Simulation summary

Formula; Symmetry; Method; Formation energy [eV per atom]
As1 Li1 Sr1; Pnma, #62; HSE06; -1.14
As1 Ga1 Ge1; Imm2, #44; r2SCAN+rVV10; -0.24